DFT results

Zr2CN4 (#164) / the RPA on formation and cohesion (on r2SCAN's orbitals) (remark: from hcp Zr) / formation energy by the RPA -1.10 eV per atom